r2SCAN meta-GGA run on NiMo2Si2 in C2/m finished: ⟨dNN⟩ (Ni site, 4-fold coordination) = 2.205 Å